{"formula": "rhombohedral BiS2Zr", "sg": "R-3m", "xc": "DFT (r2SCAN)", "ΔHf [eV per atom]": -1.22}